Relaxed structures from a DFT study of Zn at the coincidence interface of Cu(111) with Al-terminated α-Al2O3(0001)

They can include metastable forms and reference structures, such as a clean host or a free molecule. Learned potentials proposed many of the starting structures, and made any amorphous part.

A periodic cell (Al32Cu94O48Zn), relaxed in r2SCAN with the first 29 atoms held:
175
Lattice="8.8491 2.1896 0 -6.3208 6.5688 0 0 0 25.072" pbc="T T T"
O 0.329 1.472 20.946
O -5.209 5.547 20.946
O 1.09 8.306 20.946
O -2.054 2.278 20.986
O 4.766 2.576 20.965
O 2.378 3.343 20.965
O -0.176 3.919 20.971
O -2.837 4.761 20.971
O 4.236 5.027 20.965
O 1.584 5.838 20.986
O -0.777 6.645 20.971
O -3.319 7.209 20.986
Al 1.89 1.812 21.514
Al 6.335 2.918 21.514
Al -1.263 5.108 21.515
Al 3.155 6.215 21.514
Cu -2.489 2.88 23.58
Cu 0.013 2.957 23.582
Cu -3.765 5.079 23.582
Cu 1.279 5.161 23.58
Cu -2.58 7.284 23.58
Cu -0.038 7.289 23.582
Cu 2.517 2.939 23.73
Cu 5.046 2.898 23.73
Cu 3.817 5.109 23.73
Cu 1.235 0.764 23.788
Cu 7.571 2.875 23.788
Cu 2.574 7.307 23.788
Cu -1.263 5.108 23.91
Cu -1.25 2.212 0.646
Cu -3.776 6.541 0.646
Cu 1.236 6.564 0.646
Cu 1.248 2.204 0.687
Cu 3.777 2.18 0.659
Cu 6.315 2.163 0.686
Cu -2.557 4.339 0.684
Cu 0.047 4.368 0.684
Cu 2.532 4.392 0.66
Cu 5.07 4.365 0.66
Cu -1.28 6.609 0.685
Cu 3.817 6.571 0.688
Cu 2.529 8.755 0.729
Cu 2.521 1.445 2.716
Cu -0.002 1.457 2.742
Cu 5.047 1.462 2.741
Cu -1.262 3.645 2.721
Cu 1.275 3.642 2.742
Cu 3.791 3.642 2.719
Cu 6.328 3.639 2.716
Cu -5.052 5.828 2.742
Cu -2.527 5.824 2.721
Cu -0.007 5.831 2.72
Cu 2.524 5.839 2.715
Cu 5.05 5.819 2.743
Cu 1.258 8.017 2.74
Cu 1.262 0.717 4.799
Cu -2.528 2.904 4.788
Cu -0.007 2.908 4.789
Cu 2.526 2.909 4.792
Cu 5.049 2.911 4.79
Cu 7.581 2.91 4.799
Cu -3.795 5.1 4.792
Cu -1.268 5.097 4.79
Cu 1.26 5.105 4.786
Cu 3.786 5.096 4.791
Cu -2.539 7.285 4.785
Cu -0.006 7.285 4.786
Cu 2.521 7.288 4.799
Cu 1.255 2.176 6.849
Cu 6.311 2.175 6.843
Cu -2.537 4.368 6.844
Cu -0.008 4.359 6.839
Cu -1.271 6.556 6.84
Cu 3.785 6.559 6.847
Cu -1.274 2.173 6.874
Cu 3.769 2.175 6.852
Cu 2.526 4.38 6.854
Cu 5.056 4.355 6.852
Cu -3.8 6.558 6.875
Cu 1.255 6.556 6.868
Cu 2.523 8.747 6.861
Cu 0.002 1.433 8.925
Cu 5.016 1.451 8.873
Cu -1.302 3.642 8.909
Cu 3.781 3.63 8.9
Cu 1.282 3.655 8.877
Cu -5.079 5.822 8.922
Cu -2.512 5.838 8.914
Cu -0.012 5.782 8.898
Cu 5.052 5.789 8.874
Cu 1.26 8.029 8.909
Cu 2.496 1.439 8.968
Cu 6.324 3.612 8.96
Cu 2.521 5.848 8.955
Cu 0.055 2.969 10.825
Cu -3.79 5 10.826
Cu -0.08 7.29 10.805
Cu 2.497 2.929 10.986
Cu 5.033 2.859 10.973
Cu 3.808 5.093 10.96
Cu 1.231 0.689 11.101
Cu -2.539 2.875 11.075
Cu 7.608 2.9 11.086
Cu -1.289 5.079 11.06
Cu 1.264 5.11 11.089
Cu -2.554 7.278 11.087
Cu 2.508 7.317 11.078
Cu -0.849 2.437 12.84
Cu -3.795 6.035 12.848
Cu 3.796 3.655 12.859
Zn 0.745 6.854 12.888
Al 0.036 0.032 13.631
Al 4.402 1.111 13.633
Al 1.27 4.306 13.633
Al 5.672 5.486 13.634
O 0.751 2.826 14.326
O 5.197 3.972 14.347
O -4.231 4.487 14.306
O 2.803 4.709 14.348
O 0.228 5.53 14.335
O 2.051 7.272 14.338
O -0.335 7.975 14.289
O -1.067 1.152 14.371
O 3.36 2.282 14.361
O -1.625 3.611 14.354
O -2.37 6.167 14.358
O -4.764 6.908 14.389
Al 1.893 1.835 15.315
Al 6.308 2.905 15.288
Al -1.259 5.104 15.29
Al 3.173 6.206 15.284
Al -0.639 2.548 15.63
Al 3.791 3.653 15.633
Al -3.784 5.841 15.633
Al 0.637 6.927 15.649
O 7.3 1.893 16.539
O 4.944 2.57 16.536
O -0.279 4.086 16.541
O 6.709 4.273 16.547
O -2.636 4.767 16.546
O 4.148 5.186 16.54
O 1.791 5.861 16.541
O -0.868 6.468 16.54
O 3.555 7.563 16.54
O 2.88 0.805 16.558
O 0.519 1.488 16.555
O 2.289 3.19 16.55
Al -3.158 3.282 17.463
Al 1.264 4.379 17.466
Al -6.32 6.567 17.457
Al -1.896 7.661 17.466
Al 1.898 1.824 17.915
Al 6.32 2.92 17.906
Al -1.264 5.105 17.908
Al 3.165 6.202 17.904
O -0.976 1.037 18.757
O 3.452 2.131 18.768
O 0.853 3.018 18.762
O -1.775 3.609 18.766
O 5.278 4.111 18.764
O -4.131 4.321 18.758
O 2.65 4.706 18.765
O 0.29 5.414 18.764
O -2.302 6.3 18.767
O -4.932 6.892 18.759
O 2.117 7.392 18.754
O -0.51 7.986 18.756
Al -0.635 2.553 19.803
Al 3.793 3.649 19.813
Al -3.789 5.84 19.803
Al 0.635 6.93 19.803
Al 4.433 1.1 20.041
Al 1.266 4.37 20.041
Al 5.681 5.476 20.04
Al -6.32 6.568 20.025

A periodic cell (Al32Cu94O48Zn), relaxed in r2SCAN with the first 29 atoms held:
175
Lattice="8.8491 2.1896 0 -6.3208 6.5688 0 0 0 25.072" pbc="T T T"
O 0.329 1.472 20.946
O -5.209 5.547 20.946
O 1.09 8.306 20.946
O -2.054 2.278 20.986
O 4.766 2.576 20.965
O 2.378 3.343 20.965
O -0.176 3.919 20.971
O -2.837 4.761 20.971
O 4.236 5.027 20.965
O 1.584 5.838 20.986
O -0.777 6.645 20.971
O -3.319 7.209 20.986
Al 1.89 1.812 21.514
Al 6.335 2.918 21.514
Al -1.263 5.108 21.515
Al 3.155 6.215 21.514
Cu -2.489 2.88 23.58
Cu 0.013 2.957 23.582
Cu -3.765 5.079 23.582
Cu 1.279 5.161 23.58
Cu -2.58 7.284 23.58
Cu -0.038 7.289 23.582
Cu 2.517 2.939 23.73
Cu 5.046 2.898 23.73
Cu 3.817 5.109 23.73
Cu 1.235 0.764 23.788
Cu 7.571 2.875 23.788
Cu 2.574 7.307 23.788
Cu -1.263 5.108 23.91
Cu -1.249 2.212 0.646
Cu -3.776 6.541 0.646
Cu 1.237 6.565 0.647
Cu 1.249 2.205 0.687
Cu 3.778 2.181 0.659
Cu 6.316 2.163 0.686
Cu -2.557 4.339 0.683
Cu 0.048 4.369 0.684
Cu 2.532 4.393 0.66
Cu 5.071 4.365 0.66
Cu -6.319 6.566 0.73
Cu -1.28 6.61 0.684
Cu 3.817 6.572 0.687
Cu 2.522 1.445 2.714
Cu 0 1.459 2.744
Cu 5.049 1.462 2.74
Cu -1.26 3.647 2.721
Cu 1.276 3.644 2.74
Cu 3.792 3.642 2.717
Cu 6.33 3.64 2.714
Cu -5.052 5.828 2.743
Cu -2.527 5.825 2.72
Cu -0.007 5.833 2.721
Cu 2.525 5.841 2.715
Cu 5.051 5.82 2.74
Cu 1.258 8.019 2.743
Cu 1.263 0.718 4.802
Cu -2.525 2.907 4.783
Cu -0.005 2.913 4.79
Cu 2.527 2.91 4.787
Cu 5.053 2.912 4.787
Cu 7.583 2.913 4.802
Cu -3.793 5.101 4.791
Cu -1.268 5.099 4.792
Cu 1.26 5.108 4.783
Cu 3.788 5.099 4.786
Cu -2.538 7.285 4.783
Cu -0.004 7.287 4.791
Cu 2.522 7.29 4.802
Cu 1.256 2.179 6.849
Cu 3.772 2.174 6.84
Cu 6.316 2.177 6.849
Cu -2.535 4.37 6.843
Cu -0.007 4.367 6.843
Cu 2.526 4.383 6.841
Cu 5.062 4.359 6.84
Cu -1.27 6.558 6.844
Cu 3.787 6.56 6.848
Cu -1.271 2.179 6.875
Cu -3.799 6.558 6.876
Cu 1.257 6.559 6.875
Cu 2.522 8.748 6.868
Cu 0.001 1.436 8.927
Cu 5.013 1.454 8.87
Cu 3.785 3.634 8.867
Cu -1.297 3.651 8.914
Cu 1.284 3.663 8.871
Cu -5.076 5.821 8.929
Cu -2.51 5.838 8.916
Cu -0.01 5.793 8.914
Cu 5.058 5.789 8.87
Cu 1.259 8.027 8.93
Cu 2.499 1.441 8.957
Cu 6.328 3.619 8.958
Cu 2.525 5.846 8.954
Cu 0.064 2.974 10.824
Cu -3.774 4.995 10.832
Cu -0.106 7.304 10.828
Cu 3.821 5.088 10.944
Cu 2.506 2.938 10.953
Cu 5.027 2.869 10.95
Cu 1.231 0.699 11.089
Cu -2.522 2.88 11.088
Cu 7.603 2.888 11.091
Cu -1.274 5.089 11.078
Cu 1.267 5.118 11.088
Cu -2.562 7.279 11.085
Cu 2.523 7.311 11.084
Cu -0.817 2.42 12.84
Cu -3.812 6.053 12.842
Cu 0.834 6.837 12.841
Zn 3.792 3.646 12.893
Al -3.139 3.333 13.636
Al 1.21 4.368 13.637
Al -1.861 7.617 13.635
Al 2.53 8.755 13.628
O 3.39 2.259 14.322
O 0.767 2.845 14.309
O 5.197 3.991 14.323
O -4.236 4.478 14.31
O 2.794 4.69 14.323
O -0.321 7.995 14.31
O -1.059 1.158 14.373
O -1.601 3.616 14.369
O 0.197 5.559 14.369
O -2.385 6.145 14.368
O -4.783 6.903 14.372
O 2.054 7.256 14.371
Al 1.898 1.833 15.287
Al 6.312 2.913 15.287
Al -1.263 5.107 15.318
Al 3.17 6.196 15.287
Al -0.63 2.55 15.631
Al 3.793 3.647 15.647
Al -3.794 5.837 15.632
Al 0.634 6.934 15.631
O 2.882 0.809 16.542
O 0.525 1.487 16.546
O 7.299 1.897 16.546
O 4.944 2.574 16.534
O 2.288 3.188 16.534
O 6.708 4.277 16.542
O 4.148 5.181 16.534
O 1.791 5.856 16.542
O 3.557 7.558 16.546
O -0.28 4.083 16.554
O -2.642 4.768 16.554
O -0.867 6.47 16.554
Al -3.158 3.282 17.466
Al 1.265 4.379 17.466
Al -6.32 6.567 17.454
Al -1.897 7.661 17.466
Al 1.896 1.822 17.905
Al 6.324 2.918 17.905
Al -1.263 5.108 17.917
Al 3.161 6.204 17.905
O -0.974 1.039 18.756
O 3.451 2.131 18.763
O 0.856 3.017 18.759
O -1.776 3.609 18.769
O 5.279 4.109 18.763
O -4.133 4.318 18.759
O 2.651 4.703 18.762
O 0.291 5.413 18.769
O -2.305 6.301 18.769
O -4.931 6.891 18.756
O 2.116 7.393 18.756
O -0.512 7.988 18.759
Al -0.633 2.553 19.803
Al 3.793 3.648 19.812
Al -3.791 5.84 19.804
Al 0.634 6.931 19.804
Al 4.432 1.1 20.041
Al 1.267 4.37 20.041
Al 5.681 5.476 20.041
Al -6.32 6.568 20.025

A periodic cell (Al32Cu94O48Zn), relaxed in r2SCAN with the first 29 atoms held:
175
Lattice="8.8491 2.1896 0 -6.3208 6.5688 0 0 0 25.072" pbc="T T T"
O 0.329 1.472 20.946
O -5.209 5.547 20.946
O 1.09 8.306 20.946
O -2.054 2.278 20.986
O 4.766 2.576 20.965
O 2.378 3.343 20.965
O -0.176 3.919 20.971
O -2.837 4.761 20.971
O 4.236 5.027 20.965
O 1.584 5.838 20.986
O -0.777 6.645 20.971
O -3.319 7.209 20.986
Al 1.89 1.812 21.514
Al 6.335 2.918 21.514
Al -1.263 5.108 21.515
Al 3.155 6.215 21.514
Cu -2.489 2.88 23.58
Cu 0.013 2.957 23.582
Cu -3.765 5.079 23.582
Cu 1.279 5.161 23.58
Cu -2.58 7.284 23.58
Cu -0.038 7.289 23.582
Cu 2.517 2.939 23.73
Cu 5.046 2.898 23.73
Cu 3.817 5.109 23.73
Cu 1.235 0.764 23.788
Cu 7.571 2.875 23.788
Cu 2.574 7.307 23.788
Cu -1.263 5.108 23.91
Cu -1.249 2.213 0.646
Cu -3.775 6.542 0.646
Cu 1.237 6.564 0.646
Cu 1.249 2.205 0.687
Cu 3.778 2.181 0.66
Cu 6.315 2.164 0.686
Cu -2.557 4.34 0.683
Cu 0.048 4.369 0.683
Cu 2.533 4.394 0.66
Cu 5.072 4.366 0.66
Cu -6.319 6.566 0.729
Cu -1.28 6.611 0.684
Cu 3.817 6.572 0.687
Cu 2.523 1.446 2.716
Cu 0 1.459 2.741
Cu 5.049 1.463 2.741
Cu -1.26 3.647 2.72
Cu 1.277 3.645 2.741
Cu 3.793 3.643 2.718
Cu 6.33 3.64 2.716
Cu -5.051 5.829 2.741
Cu -2.526 5.827 2.72
Cu -0.006 5.833 2.72
Cu 2.526 5.84 2.716
Cu 5.052 5.821 2.741
Cu 1.259 8.018 2.74
Cu 1.262 0.72 4.799
Cu -2.525 2.906 4.786
Cu -0.005 2.912 4.788
Cu 2.528 2.912 4.79
Cu 5.053 2.913 4.79
Cu 7.583 2.912 4.799
Cu -3.792 5.102 4.789
Cu -1.266 5.1 4.789
Cu 1.263 5.107 4.787
Cu 3.789 5.098 4.79
Cu -2.537 7.287 4.786
Cu -0.002 7.287 4.788
Cu 2.524 7.291 4.799
Cu 1.256 2.18 6.848
Cu 6.317 2.177 6.848
Cu -2.536 4.371 6.84
Cu -0.005 4.365 6.84
Cu -1.267 6.559 6.84
Cu 3.789 6.561 6.848
Cu -1.27 2.175 6.87
Cu 3.772 2.178 6.85
Cu 2.531 4.383 6.852
Cu 5.06 4.356 6.851
Cu -3.801 6.561 6.87
Cu 1.262 6.561 6.869
Cu 2.523 8.748 6.866
Cu 0.001 1.435 8.925
Cu 5.018 1.457 8.876
Cu -1.298 3.648 8.899
Cu 3.786 3.635 8.898
Cu 1.285 3.659 8.876
Cu -5.075 5.824 8.927
Cu -2.51 5.843 8.901
Cu -0.003 5.794 8.899
Cu 5.057 5.792 8.875
Cu 1.263 8.027 8.927
Cu 2.497 1.442 8.959
Cu 6.331 3.617 8.96
Cu 2.529 5.85 8.957
Cu 0.061 2.964 10.823
Cu -3.78 5.005 10.828
Cu -0.092 7.307 10.825
Cu 2.505 2.932 10.974
Cu 5.035 2.872 10.972
Cu 3.819 5.095 10.966
Cu 1.233 0.695 11.09
Cu -2.529 2.872 11.084
Cu 7.608 2.892 11.092
Cu 1.282 5.115 11.084
Cu -2.564 7.293 11.08
Cu 2.519 7.314 11.086
Zn -1.271 5.091 11.165
Cu -0.826 2.434 12.849
Cu -3.796 6.054 12.85
Cu 0.828 6.823 12.849
Cu 3.791 3.645 12.863
Al 4.447 1.103 13.647
Al 1.264 4.352 13.649
Al 5.669 5.484 13.648
Al -6.319 6.566 13.637
O 0.757 2.844 14.309
O -4.232 4.487 14.31
O -0.315 7.987 14.31
O -1.061 1.158 14.373
O 3.37 2.268 14.35
O -1.626 3.613 14.356
O 5.198 3.969 14.35
O 2.812 4.702 14.351
O 0.211 5.539 14.356
O -2.375 6.167 14.355
O -4.783 6.905 14.373
O 2.055 7.255 14.372
Al 1.892 1.835 15.295
Al 6.313 2.905 15.295
Al -1.263 5.107 15.299
Al 3.175 6.2 15.295
Al -0.636 2.551 15.63
Al 3.793 3.647 15.634
Al -3.79 5.842 15.63
Al 0.636 6.928 15.63
O 2.879 0.807 16.549
O 0.521 1.488 16.547
O 7.3 1.892 16.547
O 4.944 2.573 16.543
O 2.287 3.188 16.543
O -0.282 4.084 16.546
O 6.711 4.275 16.549
O -2.64 4.769 16.546
O 4.149 5.181 16.543
O 1.791 5.86 16.549
O -0.868 6.468 16.546
O 3.56 7.561 16.547
Al -3.157 3.282 17.464
Al 1.264 4.379 17.463
Al -6.32 6.567 17.455
Al -1.896 7.66 17.464
Al 1.897 1.824 17.906
Al 6.321 2.917 17.906
Al -1.263 5.107 17.909
Al 3.162 6.202 17.906
O -0.975 1.038 18.758
O 3.451 2.13 18.767
O 0.854 3.017 18.76
O -1.776 3.61 18.767
O 5.279 4.11 18.767
O -4.132 4.32 18.76
O 2.65 4.704 18.766
O 0.29 5.413 18.767
O -2.304 6.3 18.768
O -4.932 6.893 18.758
O 2.117 7.392 18.758
O -0.511 7.986 18.76
Al -0.634 2.553 19.801
Al 3.793 3.648 19.81
Al -3.79 5.84 19.801
Al 0.635 6.93 19.801
Al 4.432 1.1 20.039
Al 1.266 4.37 20.039
Al 5.681 5.476 20.039
Al -6.32 6.568 20.024

A periodic cell (Al32Cu94O48Zn), relaxed in r2SCAN with the first 29 atoms held:
175
Lattice="8.8491 2.1896 0 -6.3208 6.5688 0 0 0 25.072" pbc="T T T"
O 0.329 1.472 20.946
O -5.209 5.547 20.946
O 1.09 8.306 20.946
O -2.054 2.278 20.986
O 4.766 2.576 20.965
O 2.378 3.343 20.965
O -0.176 3.919 20.971
O -2.837 4.761 20.971
O 4.236 5.027 20.965
O 1.584 5.838 20.986
O -0.777 6.645 20.971
O -3.319 7.209 20.986
Al 1.89 1.812 21.514
Al 6.335 2.918 21.514
Al -1.263 5.108 21.515
Al 3.155 6.215 21.514
Cu -2.489 2.88 23.58
Cu 0.013 2.957 23.582
Cu -3.765 5.079 23.582
Cu 1.279 5.161 23.58
Cu -2.58 7.284 23.58
Cu -0.038 7.289 23.582
Cu 2.517 2.939 23.73
Cu 5.046 2.898 23.73
Cu 3.817 5.109 23.73
Cu 1.235 0.764 23.788
Cu 7.571 2.875 23.788
Cu 2.574 7.307 23.788
Cu -1.263 5.108 23.91
Cu -1.251 2.208 0.646
Cu -3.778 6.536 0.645
Cu 1.235 6.56 0.646
Cu 1.247 2.2 0.687
Cu 3.776 2.175 0.658
Cu 6.313 2.158 0.686
Cu -2.559 4.334 0.682
Cu 0.046 4.364 0.683
Cu 2.531 4.388 0.659
Cu 5.069 4.361 0.66
Cu -1.282 6.605 0.685
Cu 3.815 6.567 0.686
Cu 2.528 8.751 0.728
Cu -0.004 1.45 2.742
Cu 2.519 1.435 2.714
Cu 5.045 1.453 2.741
Cu -1.264 3.638 2.718
Cu 1.273 3.635 2.74
Cu 3.789 3.632 2.717
Cu 6.326 3.63 2.715
Cu -5.056 5.819 2.741
Cu -2.53 5.816 2.719
Cu -0.01 5.823 2.721
Cu 2.522 5.83 2.715
Cu 5.047 5.811 2.74
Cu 1.255 8.009 2.741
Cu 1.257 0.705 4.799
Cu -2.531 2.893 4.781
Cu -0.011 2.899 4.787
Cu 2.522 2.896 4.787
Cu 5.047 2.898 4.79
Cu 7.577 2.899 4.801
Cu -3.8 5.088 4.788
Cu -1.273 5.087 4.789
Cu 1.256 5.094 4.786
Cu 3.783 5.082 4.787
Cu -2.544 7.272 4.785
Cu -0.009 7.274 4.789
Cu 2.516 7.275 4.8
Cu 1.248 2.161 6.846
Cu 3.765 2.158 6.846
Cu -0.015 4.348 6.838
Cu 5.057 4.341 6.844
Cu -2.545 4.353 6.839
Cu 2.521 4.362 6.846
Cu -1.276 6.541 6.843
Cu 3.78 6.539 6.844
Cu -1.278 2.16 6.871
Cu 6.309 2.159 6.85
Cu -3.808 6.539 6.873
Cu 1.25 6.54 6.875
Cu 2.515 8.726 6.863
Cu -0.012 1.406 8.916
Cu 5.008 1.434 8.876
Cu -1.311 3.629 8.902
Cu 1.274 3.64 8.87
Cu 3.783 3.615 8.883
Cu -5.086 5.794 8.922
Cu -2.52 5.816 8.91
Cu -0.021 5.768 8.91
Cu 5.048 5.771 8.874
Cu 1.251 8.004 8.93
Cu 2.488 1.419 8.952
Cu 6.321 3.596 8.962
Cu 2.518 5.823 8.954
Cu 0.032 2.938 10.808
Cu -3.786 4.98 10.834
Cu -0.11 7.27 10.827
Cu 5.032 2.841 10.977
Zn 2.483 2.889 11.025
Cu 3.811 5.079 10.96
Cu 1.217 0.649 11.082
Cu -2.54 2.851 11.081
Cu 7.595 2.864 11.102
Cu -1.289 5.052 11.074
Cu 1.246 5.101 11.085
Cu -2.562 7.24 11.069
Cu 2.504 7.282 11.079
Cu -0.834 2.431 12.845
Cu -3.792 6.045 12.85
Cu 0.83 6.829 12.848
Cu 3.806 3.652 12.873
Al 0.004 0 13.636
Al -3.173 3.303 13.642
Al -1.869 7.666 13.64
Al 1.255 4.363 13.658
O 3.376 2.269 14.344
O 0.761 2.847 14.306
O -4.231 4.489 14.308
O 2.811 4.704 14.349
O -0.314 7.992 14.308
O -1.059 1.16 14.374
O -1.62 3.616 14.353
O 5.201 3.978 14.351
O 0.208 5.55 14.36
O -2.376 6.168 14.355
O -4.781 6.908 14.371
O 2.057 7.258 14.372
Al 1.895 1.838 15.292
Al 6.314 2.909 15.294
Al -1.264 5.109 15.299
Al 3.176 6.202 15.294
Al -0.634 2.554 15.629
Al 3.795 3.65 15.635
Al -3.789 5.845 15.63
Al 0.636 6.931 15.631
O 2.88 0.81 16.547
O 0.523 1.49 16.546
O 7.301 1.895 16.547
O 4.945 2.575 16.542
O 2.289 3.19 16.541
O -0.281 4.087 16.545
O 6.712 4.278 16.548
O -2.639 4.77 16.545
O 4.149 5.184 16.543
O 1.792 5.862 16.548
O -0.869 6.471 16.547
O 3.561 7.564 16.546
Al 0.002 0 17.454
Al -3.157 3.284 17.463
Al 1.265 4.381 17.463
Al -1.896 7.662 17.464
Al 1.898 1.825 17.905
Al 6.322 2.919 17.906
Al -1.263 5.109 17.909
Al 3.163 6.203 17.906
O -0.975 1.039 18.758
O 3.451 2.131 18.766
O 0.854 3.018 18.759
O -1.775 3.612 18.767
O 5.28 4.111 18.767
O -4.132 4.321 18.76
O 2.651 4.705 18.766
O 0.29 5.414 18.768
O -2.304 6.301 18.768
O -4.931 6.894 18.758
O 2.118 7.393 18.758
O -0.511 7.988 18.76
Al -0.634 2.554 19.801
Al 3.794 3.649 19.81
Al -3.79 5.841 19.801
Al 0.635 6.931 19.801
Al 0.001 0 20.024
Al 4.432 1.1 20.039
Al 1.267 4.37 20.039
Al 5.682 5.476 20.039

A periodic cell (Al32Cu94O48Zn), relaxed in r2SCAN with the first 29 atoms held:
175
Lattice="8.8491 2.1896 0 -6.3208 6.5688 0 0 0 25.072" pbc="T T T"
O 0.329 1.472 20.946
O -5.209 5.547 20.946
O 1.09 8.306 20.946
O -2.054 2.278 20.986
O 4.766 2.576 20.965
O 2.378 3.343 20.965
O -0.176 3.919 20.971
O -2.837 4.761 20.971
O 4.236 5.027 20.965
O 1.584 5.838 20.986
O -0.777 6.645 20.971
O -3.319 7.209 20.986
Al 1.89 1.812 21.514
Al 6.335 2.918 21.514
Al -1.263 5.108 21.515
Al 3.155 6.215 21.514
Cu -2.489 2.88 23.58
Cu 0.013 2.957 23.582
Cu -3.765 5.079 23.582
Cu 1.279 5.161 23.58
Cu -2.58 7.284 23.58
Cu -0.038 7.289 23.582
Cu 2.517 2.939 23.73
Cu 5.046 2.898 23.73
Cu 3.817 5.109 23.73
Cu 1.235 0.764 23.788
Cu 7.571 2.875 23.788
Cu 2.574 7.307 23.788
Cu -1.263 5.108 23.91
Cu -1.244 2.216 0.644
Cu -3.77 6.545 0.645
Cu 1.242 6.568 0.647
Cu 0.006 0.001 0.728
Cu 1.254 2.209 0.686
Cu 3.783 2.184 0.658
Cu 6.32 2.167 0.686
Cu -2.552 4.343 0.684
Cu 0.053 4.373 0.682
Cu 2.537 4.397 0.659
Cu 5.077 4.369 0.658
Cu -1.274 6.613 0.683
Cu 3.823 6.576 0.685
Cu 0.009 1.466 2.74
Cu 2.533 1.452 2.713
Cu 5.059 1.469 2.741
Cu 3.803 3.649 2.715
Cu 6.34 3.647 2.713
Cu -1.25 3.655 2.719
Cu 1.287 3.651 2.74
Cu -5.042 5.835 2.74
Cu -2.517 5.833 2.719
Cu 0.004 5.839 2.721
Cu 2.535 5.847 2.715
Cu 5.061 5.827 2.74
Cu 1.269 8.025 2.74
Cu 1.278 0.729 4.795
Cu -2.511 2.917 4.782
Cu 0.009 2.923 4.786
Cu 2.543 2.92 4.786
Cu 5.068 2.922 4.787
Cu 7.597 2.924 4.799
Cu -3.779 5.111 4.787
Cu -1.253 5.111 4.789
Cu 1.277 5.117 4.787
Cu 3.803 5.105 4.786
Cu -2.523 7.296 4.784
Cu 0.013 7.297 4.788
Cu 2.537 7.299 4.799
Cu 1.274 2.194 6.84
Cu 3.794 2.191 6.844
Cu 6.337 2.19 6.847
Cu -2.518 4.385 6.839
Cu 0.01 4.38 6.84
Cu 2.548 4.394 6.848
Cu 5.081 4.37 6.847
Cu -1.247 6.573 6.841
Cu 3.806 6.568 6.841
Cu -1.253 2.194 6.87
Cu -6.307 6.571 6.859
Cu -3.781 6.571 6.868
Cu 1.279 6.571 6.876
Cu 0.021 1.455 8.911
Cu 2.526 1.462 8.938
Cu 5.042 1.475 8.876
Cu -1.279 3.669 8.911
Cu 1.303 3.678 8.869
Cu 3.814 3.653 8.89
Cu -5.054 5.828 8.912
Cu 0.016 5.809 8.911
Cu 5.079 5.806 8.871
Cu -2.483 5.859 8.907
Cu 1.289 8.044 8.925
Cu 6.356 3.633 8.959
Cu 2.554 5.861 8.959
Cu 0.079 2.999 10.827
Cu -3.732 5.01 10.823
Cu -0.066 7.324 10.822
Cu 5.063 2.893 10.972
Cu 2.536 2.967 10.95
Cu 3.852 5.115 10.972
Zn 1.281 0.73 11.098
Cu -2.494 2.893 11.076
Cu 7.632 2.905 11.1
Cu -1.239 5.114 11.079
Cu 1.299 5.136 11.078
Cu -2.519 7.302 11.084
Cu 2.54 7.324 11.097
Cu 0.825 6.819 12.849
Cu -0.814 2.444 12.85
Cu 3.795 3.644 12.861
Cu -3.791 6.045 12.85
Al 1.258 4.353 13.641
Al 5.67 5.484 13.639
Al -1.873 7.666 13.644
Al 2.512 8.747 13.664
O 3.369 2.264 14.346
O 0.755 2.844 14.306
O 5.195 3.97 14.348
O -4.235 4.485 14.305
O 2.807 4.699 14.348
O -0.316 7.986 14.31
O -1.069 1.162 14.377
O -1.628 3.612 14.354
O 0.207 5.538 14.353
O -2.38 6.166 14.359
O -4.789 6.904 14.366
O 2.049 7.245 14.382
Al 1.889 1.834 15.292
Al 6.306 2.905 15.297
Al -1.266 5.105 15.296
Al 3.175 6.193 15.296
Al -0.641 2.551 15.632
Al 3.79 3.644 15.631
Al -3.792 5.839 15.631
Al 0.633 6.924 15.633
O 2.875 0.805 16.547
O 0.518 1.486 16.545
O 7.297 1.891 16.548
O 4.941 2.571 16.542
O 2.284 3.186 16.541
O -0.284 4.083 16.545
O -2.642 4.766 16.546
O 4.147 5.179 16.542
O -0.871 6.466 16.546
O 3.558 7.559 16.546
O 6.707 4.274 16.55
O 1.789 5.857 16.551
Al 1.262 4.377 17.464
Al 5.689 5.471 17.464
Al -1.899 7.659 17.464
Al 2.527 8.755 17.455
Al 1.896 1.823 17.905
Al 6.32 2.917 17.907
Al -1.265 5.106 17.908
Al 3.16 6.2 17.907
O -0.976 1.037 18.758
O 3.449 2.129 18.766
O 0.853 3.016 18.759
O -1.777 3.61 18.768
O 5.278 4.109 18.767
O -4.134 4.319 18.76
O 2.649 4.702 18.767
O 0.288 5.412 18.768
O -2.305 6.299 18.767
O -4.933 6.892 18.757
O 2.117 7.391 18.758
O -0.513 7.985 18.76
Al -0.635 2.553 19.801
Al 3.793 3.648 19.811
Al -3.791 5.84 19.801
Al 0.634 6.93 19.801
Al 4.432 1.099 20.039
Al 1.266 4.369 20.039
Al 5.681 5.476 20.04
Al -6.32 6.568 20.024
